First-principles data

Task: estimate the ωB97X-D3(BJ) result for an intermediate of the gas-phase ligand exchange PtF6 + SiH2I2 → PtF5I + SiH2FI (triplet, whose only reacting bonds are the old Pt-F and the new Si-F).
Answer: Mayer bond order for the additional inter-reactant F-Si bond 0.13, net charge of the first reactant fragment from Hirshfeld population analysis -0.64 e and sum of atomic spin populations over the first reactant 0.39